Within PBE, cubic Sr2PdPt (Fm-3m, no. 225) is found to have an enthalpy of formation of -0.64 eV per atom. NaSi2H (P3m1) was studied in r2SCAN, where its enthalpy of formation equals -0.09 eV per atom. Within r2SCAN, orthorhombic K2CdO2 (Pbcn, no. 60) is found to have a crystal density of 3.88 g/cc, an energy above the convex hull of competing phases of -22 meV/atom and a cohesive energy Ec of 2.99 eV per atom. Within r2SCAN+rVV10, a (221) slab of cubic BaBi3 (Pm-3m, no. 221) is found to have an E_surf of 0.50 J m-2.